Compound, Space group, Theory, Result, observed
BaFeF4, "Cmc2_1, no. 36", HSE06, calculated least direct gap 3.92 eV; calculated band gap with spin-orbit coupling 3.91 eV; density 4.79 g/cm³; energy above competing phases 1 meV/atom, density 4.74 g/cm³
B-phase VO2, -, HSE06, calculated least direct gap 1.36 eV, -
Zr3GeO8, "I-42m, no. 121", HSE06, calculated least direct gap 5.92 eV, -
CuGa3As2Te2, "P-4m2, no. 115", HSE06, calculated least direct gap 0.86 eV; calculated band gap with spin-orbit coupling 0.68 eV, -
PbAl2O4, Ama2, HSE06, calculated least direct gap 5.32 eV; calculated band gap with spin-orbit coupling 5.07 eV; density 5.38 g/cm³; energy above competing phases -5 meV/atom, PbAl2O4 (P21): density 5640 kg/m³
Ba2Sn3O8, "C2/m, no. 12", r2SCAN0, calculated least direct gap 5.63 eV; density 6.10 g/cm³; energy above competing phases 60 meV/atom, -
Bi2MoO6, "Cmce, no. 64", HSE06, calculated least direct gap 1.19 eV, -
ScInS3, "I4_1/amd, no. 141", HSEsol, calculated least direct gap 2.40 eV; calculated band gap with spin-orbit coupling 2.37 eV; density 3.74 g/cm³; energy above competing phases 31 meV/atom, -